r2SCAN run on Nd5Th3P8 [R-3m] finished: minimum eigenvalue of the electron-phonon resistivity tensor ρe-ph at room temperature = 16.42 μΩ cm
r2SCAN run on Cs2BeO2(011) surface [P2_1/c] finished: ionization potential = 2.49 eV
r²SCANh run on monoclinic hafnium dioxide [P2_1/c] finished: formation energy = -3.83 eV per atom; vs expt.: formation enthalpy = -1144.7 kJ/mol, or -3.9547 eV/atom (monoclinic, 298 K)
r²SCAN+rVV10 run on La4NCl5(401) surface [C2/m] finished: surface energy σ = 0.41 J/m^2
r²SCAN+rVV10 run on In11S16(111) surface [P-4m2] finished: WF = 5.75 eV
r2SCAN run on Sc5O6(11-1) surface [C2/m] finished: WF = 2.96 eV
Boltzmann equation in r²SCAN, with In's mass set to 24.3 run on wolframite indium orthotantalate [P2/c], temperature: 300, grain: 20, mass of: In, mass: 24.3 finished: direction-averaged κL (20 nm grains, 300 K, r²SCAN phonon BTE, one element's mass changed) = 4.63 W/(m K)
r²SCANh, of the electrons alone, at long wavelengths run on Ba2Sn3O8 [C2/m] finished: double refraction = 0.077, refractive index (RI) = 1.843
r²SCAN+rVV10 run on Pb5Sb8S17 [C2/c] finished: formation energy = -0.45 eV per atom
r2SCAN run on CaIr2GaSi [P4/nmm], (112) surface finished: surface energy σ = 1.50 J/m^2
r²SCAN, at 300 K with vibrations run on LaMg2P2 [P-3m1] finished: equilibrium volume at room temperature (r2SCAN + phonons) = 22.61 A^3/atom
r2SCAN run on Pb3GeO8 [Immm] (remark: without scattering by electrons) finished: phononic thermal conductivity κph parallel to the crystallographic a axis at room temperature from the BTE at the r2SCAN level = 7.04 W/(m K), b-axis lattice thermal conductivity at room temperature from the Boltzmann transport equation with r2SCAN = 5.34 W/(m K), lattice thermal conductivity along [001] at room temperature obtained by solving the BTE with r2SCAN force constants = 6.09 W/(m K), direction-averaged phonon thermal conductivity of the isotopically pure crystal at room temperature from the Boltzmann transport equation with r2SCAN = 6.17 W/(m K), phonon thermal conductivity κph in the direction where it is highest, from the Boltzmann equation with r2SCAN at room temperature = 7.04 W/(m K)
linear response in PBEsol run on Ba2Ir5B4 [Fmmm] finished: electron-phonon coupling constant = 0.55
Boltzmann equation in the hybrid HSE06, with Bi's mass set to 127.6 run on Ga2BiP [I-42d], temperature: 300, grain: 20, mass of: Bi, mass: 127.6 (remark: k-mesh untested) finished: b-axis lattice thermal conductivity κ_lat at room temperature with mass substitution on one element (HSE06, phonon BTE) = 16.97 W/(m K), HSE06 phonon thermal conductivity in the c direction at room temperature from the Boltzmann transport equation with the mass of one atomic species changed = 13.78 W/(m K), average lattice thermal conductivity at room temperature for a grain size of 20 nm (BTE, HSE06, atomic mass of one element changed) = 2.76 W/(m K)
r²SCAN+rVV10 run on LiHgI3 [Cmc21], (150) surface (remark: perhaps lowered by a distortion) finished: surface energy σ = 0.21 J/m^2
r2SCAN run on Mg2ZrIn3 [P4/mmm] finished: formation energy = -0.20 eV per atom